{"formula": "boron at the Σ11 (113)[1-10] symmetric tilt boundary of body-centered cubic Mo", "case": "1 solute atom per 0.99 nm²", "xc": "DFT (r2SCAN)", "remark": "only its sign was checked against measurements", "Rice-Wang strengthening energy per solute atom (positive = strengthening, negative = embrittling), solute in its most stable site on either fracture surface [eV]": 0.80, "work of separation with solute minus that without, per area (solute at the most stable site of either fracture surface) [J m-2]": 0.13}
{"formula": "Sc at the (11-21)[1-100] symmetric tilt grain boundary in hcp Ru", "case": "one solute atom per 0.84 nm²", "xc": "DFT (r2SCAN)", "remark": "only its sign was checked against measurements; the host has moments that may be an artifact", "Rice-Wang strengthening energy per solute atom (positive = strengthening, negative = embrittling), solute in its most stable site on either fracture surface [eV]": -1.58, "work of separation with solute minus that without, per area (solute at the most stable site of either fracture surface) [J m-2]": -0.30}
{"formula": "C-doped Σ7 (321)[-111] symmetric tilt grain boundary in fcc Ir", "case": "1 solute atom per 0.83 nm²", "xc": "DFT (r2SCAN)", "remark": "only its sign was checked against measurements", "Rice-Wang strengthening energy per solute atom (positive = strengthening, negative = embrittling), solute in its most stable site on either fracture surface [eV]": -1.16, "work of separation with solute minus that without, per area (solute at the most stable site of either fracture surface) [J m-2]": -0.22}
{"formula": "Bi impurity in the Σ17 (410)/[001] symmetrical tilt grain boundary of fcc Cu", "case": "1 solute atom per 0.79 nm²", "xc": "RPBE", "remark": "only its sign in r2SCAN was checked against measurements", "Rice-Wang strengthening energy per solute atom (positive = strengthening, negative = embrittling), solute in its most stable site on either fracture surface [eV]": -1.13}